DFT results

r2SCAN+rVV10 predicts that Be2SnSiAs4 (I-4) has a modulus of rigidity of 54 GPa and a Young's modulus (Y) of 130 GPa.
HSE06 predicts that Y<sub>2</sub>Ge<sub>3</sub>S<sub>3</sub>Br<sub>3</sub> (P-31m) has a calculated energy gap of 0.87 eV.
r2SCAN gives the (100) surface of NiGaSn (F-43m) (spin polarisation off) a work function Φ of 4.34 eV.
r2SCAN gives KRu2S2 (I4/mmm) a density of 5.23 g/cm³, a ΔE vs. competing phases of 15 meV per atom, a cohesive energy per atom of 4.55 eV atom⁻¹ and a density of states at the Fermi level of 0.26 per eV per atom.
PBEsol gives Ba<sub>2</sub>La<sub>5</sub>As<sub>2</sub>Se<sub>3</sub>S<sub>2</sub> (I4/mmm) a compression modulus of 65 GPa.
evGW0 predicts that RbScAl<sub>4</sub>CTeSe<sub>5</sub> (Cm) has a calculated energy gap of 2.91 eV.
the study of doping limits (r2SCAN, against HSE06's band edges) predicts that NaCl-type BaS has an E<sub>F</sub> − E<sub>V</sub> at the p-type doping limit of -0.07 eV, an E<sub>C</sub> − E<sub>F</sub> at the n-type doping limit of -1.53 eV and a higher of the two doping limits, each measured into the gap from its band edge of -0.07 eV.
HSE06 gives LaSiBO<sub>5</sub> (P2<sub>1</sub>/c) a calculated minimum direct energy gap of 7.01 eV, a density of 4.60 g/cm³ and a ΔE vs. competing phases of 31 meV per atom.
G₀W₀@r2SCAN (with r2SCAN's spin-orbit coupling added) predicts that TeSe<sub>3</sub> (P3<sub>1</sub>21) has a calculated spin-orbit-corrected G0W0 minimum direct gap of 1.31 eV and a calculated minimum direct gap minus fundamental gap from G0W0 with spin-orbit coupling of 0.04 eV.
r2SCAN+rVV10 gives TiNb<sub>6</sub>Se<sub>13</sub> (P2<sub>1</sub>/m) (remark: the magnetic order is undecided) a maximum local magnetic moment of 0.34 μ_B, a magnetization of 0.00 T, an absolute value of the spin polarization at E<sub>F</sub> of 4 % and an E(lowest non-FM order) − E(FM) of -6 meV per magnetic atom.
r2SCAN+rVV10 predicts that LaAsTe (Pnma) has a formation enthalpy of -1.52 eV atom⁻¹.
r2SCAN predicts that ordered Hf<sub>0.5</sub>ZrTi<sub>0.5</sub>Fe<sub>3</sub>Al (P3m1) has a magnetic moment per atom of 0.00 μB per atom.
r2SCAN+rVV10 gives the (11-20) surface of ordered Hg<sub>0.2</sub>Cd<sub>0.8</sub>Te (R3m) a semi-local DFT electron affinity (EA) of 4.59 eV and a semilocal IP of 5.29 eV.
HSE06 gives Fe<sub>2</sub>VAl (P4/mmm) a calculated energy gap of 0.77 eV.
r2SCAN gives W<sub>3</sub>Al (P4/mmm) a magnetic moment per atom of 0.00 μB per atom.
HSE06 predicts that Ca7MgV4O12 (P3m1) has a calculated energy gap of 3.09 eV.
r2SCAN+rVV10 gives In2V3Cl8 (R-3m) a density of 3.22 g/cm³, a ΔE vs. competing phases of 45 meV per atom and a cohesive energy per atom of 3.85 eV atom⁻¹.
RPBE gives the (101) surface of PdPt<sub>2</sub>Ag<sub>12</sub>Au<sub>21</sub> (Pmmm) an E<sub>surf</sub> of 0.75 J/m^2.
r2SCAN gives the (20-1) surface of MgBe2Zn2Po5 (C2) an E<sub>surf</sub> of 0.27 J/m^2.
r2SCAN gives SmCo2RuB2 (Cmmm) a formation enthalpy of -0.41 eV atom⁻¹.
r2SCAN+rVV10 gives KAgTeS<sub>3</sub> (P2<sub>1</sub>/c) a modulus of rigidity of 11 GPa and a Young's modulus (Y) of 29 GPa.
r2SCAN+U gives K<sub>2</sub>Ni<sub>2</sub>C<sub>6</sub>O<sub>15</sub> (R-3c) a formation enthalpy of -1.55 eV atom⁻¹.
r2SCAN predicts that the (10-10) surface of ZnBe<sub>3</sub>Te<sub>4</sub> (P6<sub>3</sub>mc) has an E<sub>surf</sub> of 0.36 J/m^2.
r2SCAN gives the (100) surface of ordered Rb<sub>2</sub>Ba<sub>0.5</sub>Ca<sub>0.5</sub>H<sub>4</sub> (Pmna) an E<sub>surf</sub> of 0.15 J/m^2.